First-principles data

## Hg5SSeTe3 (R3m), +0.8% biaxial strain in the (0001) plane
r2SCAN results
strain perpendicular to the (0001) plane: -0.655 %

## Ga4N3P (R3m), at 4 GPa
GFN1-xTB (tight binding) results
mean atomic volume: 14.8 Å³ per atom

## PtPdCu3 (Imm2)
MACE-MPA-0 (machine-learned potential) results
mean atomic volume: 13.5 Å³ per atom

## MnFePt₂Ni₂ (No. 3)
PBEsol results
calculated E_g: 0.00 eV